ωB97X-D3(BJ) predicts that gaseous MoHCl2⁺ (triplet, cation of: dichlorohydridomolybdenum) has a Mo-H distance of 1.657 Å, a Mo-Cl distance (center to ligand) of 2.144 Å, a Cl-Mo-Cl angle of 131 degrees and a Cl-Mo-H angle of 103 degrees. ωB97X-D3(BJ) predicts that the gas-phase protolysis MoH2Cp2 + CH3OH → MoH(CH3O)Cp2 + H2 has a Mo-H distance (reacting bond in the first reactant) of 1.67 Å, a Mo-H Mayer bond order (reacting bond in the first reactant) of 0.84, a Hirshfeld charge on the Mo in the first reactant of 0.35 e, a H-O distance (reacting bond in the second reactant) of 0.96 Å and a H-O Mayer bond order (reacting bond in the second reactant) of 0.98. ωB97X-D3(BJ) predicts that the gas-phase ligand exchange MoH2Cp2 + Al(CH3)2Cl → MoHCp2Cl + AlH(CH3)2 has a Mo-H distance (reacting bond in the first reactant) of 1.67 Å, a Mo-H Mayer bond order (reacting bond in the first reactant) of 0.84, a Hirshfeld charge on the Mo in the first reactant of 0.35 e, a Al-Cl distance (reacting bond in the second reactant) of 2.11 Å, a Al-Cl Mayer bond order (reacting bond in the second reactant) of 1.14 and a Hirshfeld charge on the Al in the second reactant of 0.58 e. ωB97X-D3(BJ) predicts that the transition state of the gas-phase silylation MoHCp(CO)3 + SiH4 → Mo(SiH3)Cp(CO)3 + H2 (reaction path with 2S+1 = 1) has a Mo-H distance (breaking bond) of 1.73 Å, a Mo-H Mayer bond order (breaking bond) of 0.59, a H-Si distance (breaking bond) of 1.93 Å, a H-Si Mayer bond order (breaking bond) of 0.24, a Mo-Si distance (forming bond) of 2.56 Å and a Mo-Si Mayer bond order (forming bond) of 0.76. ωB97X-D3(BJ) predicts that the transition state of the gas-phase ligand exchange MoH2Cp2 + SiH2Cl2 → MoHCp2Cl + SiH3Cl (reaction path with 2S+1 = 1) has a Mo-H distance (breaking bond) of 2.24 Å, a Mo-H Mayer bond order (breaking bond) of 0.20, a Si-Cl distance (breaking bond) of 2.48 Å, a Si-Cl Mayer bond order (breaking bond) of 0.51, a Mo-Cl distance (forming bond) of 3.07 Å and a Mo-Cl Mayer bond order (forming bond) of 0.33. ωB97X-D3(BJ) predicts that gaseous MoH2⁻ (sextet, anion of: molybdenum dihydride) has a Mo-H distance (center to ligand) of 1.902 Å and a H-Mo-H angle of 180 degrees. ωB97X-D3(BJ) gives the reactant complex of the gas-phase reaction MoH2Cp2 + Si(O)(OSiH3)2 → MoH(OSiH(OSiH3)2)Cp2 (singlet; second reactant: a molecular model of a silanone, which is an Si=O; surface modeled: silica) a Mo-H distance (bond that the reaction breaks) of 1.69 Å, a Mo-H Mayer bond order (bond that the reaction breaks) of 0.65, a Mo-O distance (bond that the reaction forms) of 3.47 Å, a Mo-O Mayer bond order (bond that the reaction forms) of 0.03, a Si-H distance (bond that the reaction forms) of 1.86 Å and a Si-H Mayer bond order (bond that the reaction forms) of 0.24. ωB97X-D3(BJ) predicts that the transition state of the gas-phase abstraction MoH2Cp2 + NH2 → MoHCp2 + NH3 (on the S = 1/2 spin surface) has a Mo-H distance (breaking bond) of 1.69 Å, a Mo-H Mayer bond order (breaking bond) of 0.75, a N-H distance (forming bond) of 1.93 Å and a N-H Mayer bond order (forming bond) of 0.16. ωB97X-D3(BJ) predicts that the ligand redistribution MoCl4(g) + BH3(g) → MoHCl3(g) + BH2Cl(g) has a Mo-H distance (new bond in the first product) of 1.65 Å, a Mo-H Mayer bond order (new bond in the first product) of 0.98 and a Hirshfeld charge on the Mo in the first product of 0.57 e. ωB97X-D3(BJ) gives the transition state of the gas-phase abstraction MoH2Cp2 + OH → MoHCp2 + H2O (on the S = 1/2 spin surface) a Mo-H distance (breaking bond) of 1.68 Å, a Mo-H Mayer bond order (breaking bond) of 0.82, a O-H distance (forming bond) of 2.20 Å and a O-H Mayer bond order (forming bond) of 0.05. ωB97X-D3(BJ) gives gaseous MoH3 (name: molybdenum trihydride) a Mo-H distance (center to ligand) of 1.698 Å and a H-Mo-H angle of 108 degrees. ωB97X-D3(BJ) predicts that the gas-phase ligand exchange Mo((CH3)3CN)2(N(CH3)2)2 + Si2H6 → MoH((CH3)3CN)2(N(CH3)2) + CH3N(CH3)SiH2SiH3 has a Mo-H distance (new bond in the first product) of 1.72 Å, a Mo-H Mayer bond order (new bond in the first product) of 0.90, a Hirshfeld charge on the Mo in the first product of 0.65 e, a Si-N distance (new bond in the second product) of 1.72 Å, a Si-N Mayer bond order (new bond in the second product) of 1.12 and a Hirshfeld charge on the Si at the reaction site in the second product of 0.26 e.